| compound | case | functional | remark | result |
|---|---|---|---|---|
| rupture of the silicon–carbon bond of the low-k organosilicate model compound SiF3-CH3 by HF in an aqueous medium | no further explicit waters, etchant at 1 mol/L, direct path with no adduct | ωB97M-V/C-PCM//B3LYP-D4 | this method missed its lab check | reactant-complex free energy at 25 °C, referenced to the free reactants 21.7 kJ/mol; Gibbs energy of the transition state relative to the separated reactants (Si-F forms, Si-C breaks and H transfer, 25 °C) 177.4 kJ/mol; free energy of the product complex with respect to the isolated reactants at 25 °C -74.7 kJ/mol |
| Si-Si oxidation in Si(SiH3)(OH)2-SiH3 (Si cluster model) by aqueous H2O2 + HF | 3 further explicit waters, etchant at 1 mol/L, its parts already together, multistep oxidation | ωB97M-V/C-PCM//B3LYP-D4 | this method missed its lab check | reactant-complex free energy at 25 °C, referenced to the free reactants 17.3 kJ/mol; ΔG_TS1 referenced to the separate reactants (Si–O bond making and H transfer, T = 25 °C) 77.5 kJ/mol; ΔG of the adduct intermediate with respect to the separate reactants at 25 °C 73.5 kJ/mol; Gibbs free energy of TS2 (Si–O bond formation, Si–Si and O–O bond cleavage, 2 H transfers) relative to the separated reactants at 25 °C 93.6 kJ/mol; free energy of the product complex with respect to the isolated reactants at 25 °C -536.6 kJ/mol |
| the aqueous cleavage of the B-O bond of [B(OH)3-OSiH3]⁻ (a cluster model of borosilicate glass) by HF with H3O⁺ | 3 further explicit waters, etchant at 1 mol/L, its parts already together, dissociative path | r2SCAN-D4/SMD//B3LYP-D4 | this method missed its lab check | reactant-complex free energy at 25 °C, referenced to the free reactants -39.1 kJ/mol; Gibbs energy of the first transition state relative to the separated reactants (B-O breaks, 25 °C) -15.3 kJ/mol; Gibbs energy of the reaction intermediate referenced to the infinitely separated reactants (after bond scission, with no group in its place, 25 °C) -50.8 kJ/mol; G_rel of the second TS (H transfer and B–F bond formation, 25 °C, zero at the isolated reactants) -22.5 kJ/mol; free energy of the product complex with respect to the isolated reactants at 25 °C -47.1 kJ/mol |
| aqueous cleavage of the Hf-O bond of Hf(OH)3-OAl(OH)2(H2O) (a cluster model of doped or mixed HfO2) by HF | 3 further explicit waters, etchant at 1 mol/L, a path on which the metal first binds the new group | LC-ωPBE-D3(BJ)/SMD//B3LYP-D4 | this method missed its lab check; includes the metal's uptake of water; the metal may hold too few waters; forms with a further bridge, which can be much lower, were left out | reactant-complex free energy at 25 °C, referenced to the free reactants -83.3 kJ/mol; ΔG of TS1 for Hf-F bond formation at 25 °C with respect to the separate reactants -39.4 kJ/mol; G(intermediate) − G(separated reactants) at 25 °C (bond intact, new non-aqua ligand on the metal) -117.0 kJ/mol; Gibbs free energy of TS2 (Hf–O bond cleavage) relative to the separated reactants at 25 °C -62.7 kJ/mol; free energy of the product complex with respect to the isolated reactants at 25 °C -113.9 kJ/mol |
| SiF3-N(SiH3)2 + H2SO4 reaction in water (Si–N bond breaking, silicon nitride cluster model) | 3 further explicit waters, etchant at 1 mol/L, its parts already together, associative path | PBE0-D3(BJ)/SMD//B3LYP-D4 | this method missed its lab check | reactant-complex free energy at 25 °C, referenced to the free reactants 36.1 kJ/mol; free-energy difference at 25 °C (first intermediate, an adduct, minus separated reactants) 39.4 kJ/mol; G(TS2) − G(separated reactants) for H transfer at 25 °C 48.4 kJ/mol; G(INT2, adduct) − G(separated reactants) at 25 °C 39.3 kJ/mol; ΔG(INT3, adduct) vs. separated reactants at 25 °C 26.3 kJ/mol; Gibbs energy of the fourth transition state relative to the separated reactants (Si-O forms and H transfer, 25 °C) 51.7 kJ/mol |
| the aqueous oxidation of the Si-Si bond of Si(OH)F-Si on an edge of a ten-atom cage cut from silicon and capped with H, as on a (100) face (a cluster model of silicon) by HO2⁻ | 3 further explicit waters, etchant at 1 mol/L, multistep oxidation | PBE0-D3(BJ)/SMD//B3LYP-D4 | this method missed its lab check | reactant-complex free energy at 25 °C, referenced to the free reactants -26.1 kJ/mol; ΔG of the adduct intermediate with respect to the separate reactants at 25 °C -18.4 kJ/mol; second transition-state free energy at 25 °C for silicon–oxygen bond formation with hydrogen transfer and cleavage of the Si–Si and O–O bonds, referenced to infinitely separated reactants -11.4 kJ/mol; free energy of the product complex with respect to the isolated reactants at 25 °C -518.3 kJ/mol |
| reaction of H3O⁺(aq) with the GaAs model cluster Ga(OH)2(H2O)-AsH2 that hydrolyzes the Ga–As bond | 6 further explicit waters, etchant at 1 mol/L, hydrolysis | ωB97M-V/SMD//B3LYP-D4 | this method missed its lab check; includes the metal's uptake of water; the metal may hold too few waters | reactant-complex free energy at 25 °C, referenced to the free reactants -28.6 kJ/mol; Gibbs energy of the first transition state relative to the separated reactants (3 H transfers, 25 °C) 52.5 kJ/mol; relative Gibbs free energy of the intermediate at 25 °C (bond not yet cleaved, nothing new on the metal centre apart from water, separated reactants = 0) -3.8 kJ/mol; free energy of the product complex with respect to the isolated reactants at 25 °C -16.8 kJ/mol |
| aqueous cleavage of the Si-Si bond of SiH-Si under the dimer of a nine-atom cage cut from Si(100) and capped with H (a cluster model of silicon) by F⁻ | 3 further explicit waters, etchant at 1 mol/L, direct path with no adduct | LC-ωPBE-D3(BJ)/SMD//B3LYP-D4 | this method missed its lab check | reactant-complex free energy at 25 °C, referenced to the free reactants 31.6 kJ/mol; G_rel of the first TS (Si-F forming, Si-Si breaking) at 25 °C, referenced to the free reactants 126.6 kJ/mol; Gibbs free energy of the intermediate (bond cleaved, new group on the central atom) relative to the separated reactants at 25 °C 108.7 kJ/mol; G(TS2) − G(separated reactants) for H transfer at 25 °C 138.9 kJ/mol; free energy of the product complex with respect to the isolated reactants at 25 °C 4.8 kJ/mol |
| aqueous cleavage of the Si-Si bond of SiH3-SiH3 (a cluster model of silicon) by water (helped by NH3) | 3 further explicit waters, etchant at 1 mol/L, associative path | ωB97M-V/C-PCM//B3LYP-D4 | this method missed its lab check | reactant-complex free energy at 25 °C, referenced to the free reactants 35.6 kJ/mol; ΔG_TS1 referenced to the separate reactants (Si–O bond making and H transfer, T = 25 °C) 77.2 kJ/mol; free-energy difference at 25 °C (first intermediate, an adduct, minus separated reactants) 72.8 kJ/mol; ΔG(TS2, Si–Si cleavage) vs. separated reactants at 25 °C 83.6 kJ/mol; G_rel of intermediate 2 after bond scission and attachment of a new group to the center (25 °C, reference: separated reactants) 66.8 kJ/mol; Gibbs free energy of TS3 (H transfer) relative to the separated reactants at 25 °C 66.1 kJ/mol |
| ethylenediamine-assisted hydrolysis of the Ge–Si bond in GeH2(SiH3)-SiH3 (SiGe cluster model) in aqueous solution | 3 further explicit waters, etchant at 1 mol/L, direct path with no adduct | ωB97M-V/C-PCM//B3LYP-D4 | this method missed its lab check | reactant-complex free energy at 25 °C, referenced to the free reactants 31.5 kJ/mol; Gibbs free energy of the intermediate (bond cleaved, new group on the central atom) relative to the separated reactants at 25 °C 135.8 kJ/mol; G(TS2) − G(separated reactants) for H transfer at 25 °C 142.3 kJ/mol; free energy of the product complex with respect to the isolated reactants at 25 °C 33.8 kJ/mol |
| the aqueous oxidation of the Si-Si bond of SiH-Si at a corner of a ten-atom cage cut from silicon and capped with H, as on a (111) face (a cluster model of silicon) by peracetic acid | 3 further explicit waters, etchant at 1 mol/L, one-step oxidation | LC-ωPBE-D3(BJ)/SMD//B3LYP-D4 | this method missed its lab check | reactant-complex free energy at 25 °C, referenced to the free reactants 19.5 kJ/mol; Gibbs energy of the transition state relative to the separated reactants (2 Si-O bonds form, Si-Si breaks, O-O breaks and H transfer, 25 °C) 142.5 kJ/mol; free energy of the product complex with respect to the isolated reactants at 25 °C -435.9 kJ/mol |
| the aqueous cleavage of the Si-Si bond of SiH2(OH)-SiH2BH3⁻ (a cluster model of boron-doped silicon) by HF2⁻ | 3 further explicit waters, etchant at 1 mol/L, associative path | ωB97M-V/C-PCM//B3LYP-D4 | this method missed its lab check; continuum solvation is poor at so high a charge | reactant-complex free energy at 25 °C, referenced to the free reactants 26.5 kJ/mol; ΔG of the adduct intermediate with respect to the separate reactants at 25 °C 53.5 kJ/mol; TS2 free energy relative to the sum of the isolated reactants (Si-Si breaking, transfer of 2 H, T = 25 °C) 141.8 kJ/mol; free energy of the product complex with respect to the isolated reactants at 25 °C -104.7 kJ/mol |